## HfRu₃C (hafnium ruthenium carbide) [Pm-3m], C-site B, 1 of 8 replaced
DFT-HSE06 results
density of states within about 0.4 eV of the Fermi level: 0.210 states/eV per atom

## 2H-tantalum disulfide, S-site P, 1 of 16 replaced
DFT (LDA) results
remark: doubtful: the cells may differ in a second way, such as a distortion that only some of them made, so their differences needn't come from the stated change
density of states within about 0.4 eV of the Fermi level: 0.632 states/eV per atom

## cubic Laves phase NbCr₂, Cr-site Pb, 1 of 16 replaced
r2SCAN-L results
remark: doubtful: it includes the strain energy of another functional's geometry
substitution energy: 1.9 eV

## ScTiAs₂ (scandium titanium arsenide) [C2/m]
BEEF-vdW results
remark: doubtful: it includes the strain energy of another functional's geometry
formation energy: -1.0 eV/atom

## Fe₄Ge (iron germanide), thin (110)-oriented layer, thickness ≈ 9 Å, Co substituted for the outermost Fe
DFT-HSE06 results
calculated band gap: 0.0 eV

## ordered Co₃Ga₂Sn₁.₅Ge₀.₅ [C2]
DFT-PBEsol results
remark: doubtful: it relaxed to a cell whose proportions differ from the given one's by over 8%
calculated band gap: 0.0 eV

## Al₅Se₈ (aluminum selenide) [F-43m], (001) surface, film thickness 5.2 Å
DFT-r2SCAN results
mean distance to the nearest neighbour: 2.430 Å
distance between the film's outermost nuclei: 3.023 Å
shortest distance between two atoms: 2.413 Å

## Ru₅Rh₄Pt intermetallic [Pm], neutral Ru-site vacancy (site 3 of 5), cell size N_atoms = 40
HSE03 results
density of states within about 0.4 eV of the Fermi level: 0.973 states/eV per atom